Computed values

With rev-vdW-DF2, we obtain for an ordered monolayer of C6H6O (R-OH → RO* + ½ H2, R = phenyl) on bare Al(111) (3.63 molecules per nm², 1 per cell) (remark: this kind of calculation missed its lab check; such changes were mostly too negative; a thicker slab binds a little more weakly) a Φ_coated − Φ_uncoated of 0.43 eV.

With LAK on r²SCAN geometries, we obtain for an O atom (bonded to 4 In at 2.11 to 2.27 Å) (the higher in coupling of 2 such) in amorphous In-Ga-Zn-O (In:Ga:Zn = 10:1:1) (non-defective cell, melt-quench realization 5) (remark: such values missed their lab check; a learned potential made the glass; the sign means little, as η is near 1) a ¹⁷O quadrupolar coupling constant C_Q of 2.88 MHz.

With DFT (PBEsol), we obtain for lattice diffusion of Ag in Ir (remark: the same calculation in r2SCAN missed its lab check) a Q (formation + migration) of 4.41 eV.

With PBEsol on r²SCAN+rVV10 geometries, we obtain for a polar o-phase (Pca21) HfO2 (101) film with 8 layers of metal ions and vacuum on both sides (polar direction c, strained -1.5% along both in-plane directions, no surface passivation) (remark: not checked against measurements; includes the effect of the field from its faces' net charge; it may have no barrier to the lower form; only metastable) a surface excess energy per unit area, averaged over both sides and referenced to the equally strained crystal of 2.012 J/m^2 and a total energy referenced to the zero-strain bulk monoclinic phase (space group P21/c) of 634.1 meV per cation.

With rev-vdW-DF2, we obtain for an ordered monolayer of the phosphonic acid C12H27O3P (R-PO(OH)2 → RPO3H* + H*, R = dodecyl, H* on a surface anion) on bare (10-10)-oriented AlN surface (coverage 2.59 molecules nm⁻², 2 per surface cell) (remark: protons moved, so the layer isn't quite the equation's product) a number of gauche defects in the tails of 0 per cell, an average number of bonds formed with the substrate of 2 per molecule and an average O–Al bond length (molecule–surface) of 1.76 Å.

With HISS, we obtain for O vacancy in amorphous Ga–Sn–Zn–O with a cation ratio Ga:Sn:Zn of 1:2:4 (remark: a learned potential made the glass; not checked against measurements) a site-to-site spread (SD) of the lowest single-jump vacancy barrier, q = +2 of 0.40 eV.

Calculations on the (C_N–O_N) defect complex in h-BN (defect charge 0, lattice constants taken from experiment) with DFT (r2SCAN) yield a mean Bader charge per atom for 2 N atoms lying 3.3 Å from the defect center of -2.22 e, a mean Bader charge per atom for 2 N atoms lying 3.4 Å from the defect center of -2.22 e, a Q_N (Bader, single atom at r = 3.7 Å from the defect centre) of -2.22 e, a Q_N (Bader, single atom at r = 3.8 Å from the defect centre) of -2.22 e and a Q_B (Bader, single atom at r = 4.0 Å from the defect centre) of 2.22 e.

With DFT (r2SCAN), we obtain for an O vacancy complexed with added fluorine near the interface of an Al2O3 film with its Ge(001) substrate (0.4 Å into amorphous Al2O3 from interface 1, the upper Ge(001) face against Al2O3) (remark: one site in one model; a metastable level in HSE06; includes a wider rearrangement of the stack; the same calculation in HSE06 missed its lab check) a +1/0 trap level above the germanium valence band edge of 0.21 eV.

Calculations on an In atom (with a share of the trapped electrons; neighbours O at 2.13, 2.22, 2.29 and 2.34 Å; nearest metal Zn at 2.55 Å; 1.93 Å from the defect) at an O vacancy with one H 4.0 Å away (charge -1; as H on metal; the missing O was bonded to 4 Zn; the metals nearest to the vacant site are In at 1.9 Å, Zn at 2.0 Å, Zn at 2.0 Å, Zn at 2.0 Å and In at 3.2 Å) in amorphous InZnO_x (In/Zn = 1/5) with DFT (r2SCAN) (remark: such values missed their lab check, which had only other elements; a learned potential made the glass; it may ionize in a larger cell; metals trap two of the electrons, and in HSE06 such forms are almost never as stable as charge +1) yield a C_Q(¹¹⁵In) of -374 MHz and an EFG asymmetry parameter η of 0.48.

With r²SCAN+rVV10 on rescaled r²SCAN geometries, we obtain for one S atom captured by the Ta monovacancy in CTa (space group Fm-3m) (remark: not checked against measurements; the small cell strains the interstitial, raising its energy) a log₁₀ cv for 50% S trapping at 100 °C (cv in vacancies per host atom) of -58.5, a log₁₀ cv for 50% S trapping at 400 °C (cv in vacancies per host atom) of -32.7 and a log₁₀ cv for 50% S trapping at 800 °C (cv in vacancies per host atom) of -20.8.

With hybrid DFT (HSE06), we obtain for the N_i defect in ordered In0.25Al0.75P (space group P-43m) (chemically ordered alloy) (remark: a lower state may be missing; this method missed its lab check on levels) a ZPL (h⁺ capture at q = -1) of 1.34 eV, a Franck-Condon shift dFC for capture of a hole by a center of charge -1 of 0.58 eV, an average vibrational quantum for hole capture by a center of charge -1 of 50 meV, a lower bound on the Huang–Rhys factor S for hole capture in charge state -1 of 11.6, a crossing-point barrier for nonradiative multiphonon hole capture by the center in charge state -1 of 0.25 eV and a free-to-bound emission peak (radiative hole capture, initial q = -1) of 0.76 eV.

With DD-r²SCAN, we obtain for the Mn_i defect in rutile O2Sn (at the global minimum of its migration energy profile) (remark: not checked against measurements) a relaxation volume in charge state +2 with the Fermi level at the valence band maximum of 11.0 Å3 and a trace of the relaxation volume tensor for q = +2, EF at the CBM of 28.3 Å3.